Calculated properties

## Sn3Ge5Se8 (P1)
sX-LDA results
remark: doubtful: it includes the strain energy of another functional's geometry
total energy with respect to the Cm configuration with 75% unlike-atom pairs: -1.998 meV per atom